Computed values

GGA-PBEsol gives SrBi<sub>2</sub>O<sub>6</sub> (P-31m) (lattice parameters set to SrSb<sub>2</sub>O<sub>6</sub> values) a mean nearest-neighbour distance of 2.118 Å and a ⟨d<sub>NN</sub>⟩ (Bi site, 6-fold coordination) of 2.078 Å.
GGA-PBEsol predicts that InPd (P-6m2) (on the lattice of LiPd) has a mean nearest-neighbour distance of 2.609 Å and a ⟨d<sub>NN</sub>⟩ (In site, 12-fold coordination) of 2.675 Å.